Crystal	System	Functional	Final-state Si–Si bond length for the shorter of the two newly formed bonds [Å]	Larger of the two new Si–Si bond distances in the product structure [Å]
adsorbate-free Si(001)-(2×1)	reaction SiCl2(g) → SiCl2* (addition to dangling bonds; the Si atom bridges the two sites) at the two atoms of one dimer (bare Si and bare Si), lateral cell area of 2.36 nm²	r²SCAN+rVV10	2.31	2.32